{"compound": "TiK₂O₂Se", "space_group": "C2/c, no. 15", "method": "r2SCAN shifted to the HSE06 gap", "refractive index extrapolated to infinite wavelength": 1.98, "optical permittivity ε_opt": 3.92, "refractive index at 589 nm": 2.06, "birefringence in the long-wavelength limit": 0.223, "birefringence at a wavelength of 589 nm": 0.295, "Abbe number": 16}
{"compound": "SnCsAsBr₆", "space_group": "P312, no. 149", "method": "r2SCAN+rVV10 shifted to the HSE06 gap", "refractive index extrapolated to infinite wavelength": 2.07, "optical permittivity ε_opt": 4.30, "refractive index at 589 nm": 2.20, "birefringence in the long-wavelength limit": 0.040, "birefringence at a wavelength of 589 nm": 0.054, "Abbe number": 11}
{"compound": "RuFr₂Cl₆", "space_group": "Fm3̄m, no. 225", "method": "r2SCAN+rVV10 shifted to the HSE06 gap", "refractive index extrapolated to infinite wavelength": 1.98, "optical permittivity ε_opt": 3.91, "refractive index at 589 nm": 1.47, "direct absorption edge (α = 1 μm⁻¹) [eV]": 1.84, "theoretical excess of the optical onset over the energy gap [eV]": 0.02, "direct absorption edge (α = 10 μm⁻¹) [eV]": 1.85}
{"compound": "Ba3CeSn2O9", "space_group": "P-3m1", "method": "r2SCAN shifted to the HSE06 gap", "refractive index extrapolated to infinite wavelength": 2.00, "optical permittivity ε_opt": 4.00, "refractive index at 589 nm": 2.04, "birefringence in the long-wavelength limit": 0.004, "birefringence at a wavelength of 589 nm": 0.004, "Abbe number": 31}
{"compound": "Ba₃Te₂O₉", "space_group": "P6₃/mmc, no. 194", "method": "r2SCAN shifted to the HSE06 gap", "refractive index extrapolated to infinite wavelength": 1.88, "optical permittivity ε_opt": 3.55, "refractive index at 589 nm": 1.91, "birefringence in the long-wavelength limit": 0.009, "birefringence at a wavelength of 589 nm": 0.009, "Abbe number": 43}
{"compound": "CaNi₂P₄O₁₄", "space_group": "P1, no. 1", "method": "r2SCAN+U shifted to the HSE06 gap", "refractive index extrapolated to infinite wavelength": 2.29, "optical permittivity ε_opt": 5.25, "refractive index at 589 nm": 1.58, "birefringence in the long-wavelength limit": 1.127, "birefringence at a wavelength of 589 nm": 0.811, "direct absorption edge (α = 1 μm⁻¹) [eV]": 1.13}
{"compound": "MnSeO₄·H₂O", "space_group": "C2/c, no. 15", "method": "r2SCAN+U shifted to the HSE06 gap", "refractive index extrapolated to infinite wavelength": 1.70, "optical permittivity ε_opt": 2.90, "refractive index at 589 nm": 1.73, "birefringence in the long-wavelength limit": 0.088, "birefringence at a wavelength of 589 nm": 0.095, "Abbe number": 41}
{"compound": "β-cesium sulfate", "method": "r2SCAN shifted to the HSE06 gap", "refractive index extrapolated to infinite wavelength": 1.60, "optical permittivity ε_opt": 2.56, "refractive index at 589 nm": 1.61, "birefringence in the long-wavelength limit": 0.001, "birefringence at a wavelength of 589 nm": 0.001, "Abbe number": 73, "observed": "refractive index = 1.5644 (orthorhombic)"}
{"compound": "NaAgRuF6", "space_group": "P-31c", "method": "r2SCAN shifted to the HSE06 gap", "refractive index extrapolated to infinite wavelength": 1.70, "optical permittivity ε_opt": 2.90, "refractive index at 589 nm": 1.88, "birefringence in the long-wavelength limit": 0.051, "birefringence at a wavelength of 589 nm": 0.132, "direct absorption edge (α = 1 μm⁻¹) [eV]": 2.18}
{"compound": "SrGe₃Cl₈", "space_group": "Cm, no. 8", "method": "r2SCAN+rVV10 shifted to the HSE06 gap", "refractive index extrapolated to infinite wavelength": 2.06, "optical permittivity ε_opt": 4.24, "refractive index at 589 nm": 2.18, "birefringence in the long-wavelength limit": 0.304, "birefringence at a wavelength of 589 nm": 0.442, "Abbe number": 11}
{"compound": "NaCo₂(SeO₄)₂(OH)·H₂O", "space_group": "Cm, no. 8", "method": "r2SCAN+U shifted to the HSE06 gap", "refractive index extrapolated to infinite wavelength": 1.76, "optical permittivity ε_opt": 3.09, "refractive index at 589 nm": 1.78, "birefringence in the long-wavelength limit": 0.055, "birefringence at a wavelength of 589 nm": 0.058, "Abbe number": 43}
{"compound": "PaKCsBr₆", "space_group": "P3̄1c, no. 163", "method": "r2SCAN+rVV10 shifted to the HSE06 gap", "refractive index extrapolated to infinite wavelength": 1.63, "optical permittivity ε_opt": 2.65, "refractive index at 589 nm": 1.65, "birefringence in the long-wavelength limit": 0.007, "birefringence at a wavelength of 589 nm": 0.007, "Abbe number": 40}